Calculated properties

According to r2SCAN meta-GGA, AuGaO2 (space group R-3m, rhombohedral) (300 K) has a κL along a of 20 W/m·K, a lattice thermal conductivity along the b axis of 20 W/m·K and a κL along c of 28 W/m·K.
At the r2SCAN meta-GGA level, Cr2VSe4 (space group C2/m, monoclinic) (600 K) shows a cubic-to-harmonic force ratio in percent at classical thermal displacements of 25, a four-phonon share of heat-carrying phonon scattering in per cent of 10 and a wave-like tunneling share of κL in percent of 4.